Calculated properties

Task: estimate the HSE06 ΔSCF on r2SCAN geometries result for interstitial O (Oᵢ) in 4H-SiC (4H polytype, charge 0, on the C site with 4 Si at 1.88 to 1.90 Å, atom: O with 1 C at 1.41 Å and 2 Si at 1.59 to 2.00 Å, part of the defect) (remark: such values missed their lab check).
Answer: O 1s core-level shift with respect to O_C in the +2 charge state -2.26 eV

Q: What does PBEsol ΔSCF on r2SCAN geometries give for the H-N pair (Hᵢ–N_O) in MgO [Fm-3m] (charge 0, atom: O with 6 Mg at 2.02 to 2.12 Å, 3.7 Å from the defect) (remark: such values missed their lab check)?
A: The O 1s core-level shift relative to the perfect crystal is 0.10 eV.

Task: estimate the HSE06 ΔSCF on r2SCAN geometries result for an O atom (neighbours Ga at 1.89 Å (which has 4 O), Ga at 1.96 Å (4 O), Ga at 2.01 Å (4 O); 1.77 Å from the defect) at an O vacancy (charge +2; the missing O was bonded to 2 Ga and 1 Zn; nearest metals Ga at 1.8 Å, Ga at 2.0 Å, Zn at 2.3 Å, Zn at 3.0 Å and Zn at 3.7 Å) in low-density non-crystalline InGaZnO₄ (mass density 5.24 g/cm³) (remark: not checked against measurements; a learned potential made the glass; includes a lasting rearrangement of the glass; without the cell's charged background, about 0.2 eV higher per unit of positive charge).
Answer: O 1s BE shift vs. mean O BE of the defect-free film 0.74 eV

Task: estimate the PBEsol ΔSCF on r2SCAN geometries result for an O atom (bonded to 1 Ta at 2.12 Å and 3 Hf at 2.17 to 2.22 Å; 2.0 Å into the amorphous HfO2 from the electrode's outer plane) in a stack of metal-insulator-metal stack (amorphous HfO₂, TaN(001) electrodes) (remark: atoms' shifts narrowly missed their lab check; one small model of the interface; the shift's zero is unsure by a few tenths of an eV).
Answer: core-level shift (CLS) of O 1s from its mean binding energy in amorphous HfO₂ between 3 and 5.5 Å from the metal 0.23 eV, initial-state contribution to the O 1s core-level shift relative to the mean line in the amorphous HfO₂ at 3 to 5.5 Å from the metal 0.39 eV and screening contribution to the O 1s binding energy shift relative to the average at 3–5.5 Å from the metal in amorphous HfO₂ -0.16 eV